r²SCAN+D4 predicts that Li2Te (lithium telluride) (P63/mmc) has an energy of formation of -1.08 eV/atom. Experimentally, Li2Te (Fm-3m) has a formation enthalpy of -85 kcal/mol (298 K). DFT (r2SCAN) predicts that Co4Rh2O9 (cobalt rhodium oxide) (P-3c1) has a density of 7.08 g/cm³, an energy above competing phases of 55 meV/atom and a cohesive energy of 4.84 eV/atom. vdW-DF-cx predicts that MgAs2Te4 (R-3m) has a volume of 27.2 Å³/atom. DFT (r2SCAN) predicts that Be4IrO7 (F-43m) has a volume of 9.0 Å³/atom. DFT (r2SCAN) predicts that Ba3Tb4O9 (barium terbium oxide) (P21) has an energy of formation of -3.46 eV/atom. Boltzmann equation in PET-OMat, on a structure that the potential relaxed and DFT didn't gives MoBO3 (R-3c) (temperature: 300, grain: 20) (remark: without scattering by spins) a lattice thermal conductivity along b at 300 K by the Boltzmann equation in a learned potential of 40.97 W/(m K), a lattice thermal conductivity along c at 300 K by the Boltzmann equation in a learned potential of 37.91 W/(m K) and a mean lattice thermal conductivity in grains of 20 nm at 300 K by the Boltzmann equation in a learned potential of 8.58 W/(m K). DD-r²SCANH with spin-orbit coupling predicts that skutterudite Sn3Ir2S3 (R-3) has an excess of the least direct gap over the band gap by DD-r2SCANH of 0.07 eV. hybrid DFT (HSE06) gives AlBO3 (P6322) a net moment of 0.00 μB/atom. hybrid DFT (HSE06) gives Sr(ClO3)2 (P21) a computed band gap of 6.54 eV. hybrid DFT (HSE06) predicts that Te2O5 (C2/c) has a computed band gap of 3.40 eV. r²SCAN+rVV10 predicts that ZnBe2Se3 (zinc beryllium selenide) (P3m1) has a bulk modulus of 76 GPa. HSE06 with spin-orbit coupling where it matters predicts that ZnV4S8 (zinc vanadium sulfide) (F-43m) (carriers: electrons) (remark: without spin-orbit coupling) has a mean electron mass of 4.43 m_e. DFT (PBEsol) gives intermetallic CoNi2Pd (P4/mmm) a phonon-limited resistivity at 300 K along the best direction of 2.32 μΩ cm, a mean spin polarisation of a current that phonons alone scatter of 88 %, a size of the mean spin polarisation of a current that phonons alone scatter of 88 % and a largest spin polarisation along any direction of a current that phonons alone scatter of 89 %. DFT (r2SCAN) predicts that Na4Pd2O (sodium palladium oxide) (I4/mmm) has a volume of 16.1 Å³/atom. DFT (r2SCAN) gives Li2MgNiO4 (lithium magnesium nickel oxide) (P2/c) a computed least direct gap of 1.84 eV. strained cells' levels (r²SCAN, without spin-orbit coupling) predicts that Mg3ZnO4 (Pm-3m) has an electrons' deformation potential of 7.2 eV.